First-principles data

r²SCAN run on c-boron nitride, carbon at the nitrogen position, charge +1, atom: N with 4 B at 1.51 to 1.62 Å, 2.6 Å from the defect finished: ground-state partial charge on nitrogen from Bader analysis = -2.14 e, Bader charge difference Δq of N (defective minus pristine crystal) = 0.05 e